First-principles data

SevenNet-l3i5+D3(BJ) (machine-learned potential) run on monoclinic Ca4Ag4Te4I3Cl (space group Cm, No. 8) (remark: doubtful: the cell and its end members may not have kept one structure) finished: mixing energy relative to CaAgTeI and CaAgTeCl in the R-3m structure = 9.996 meV atom⁻¹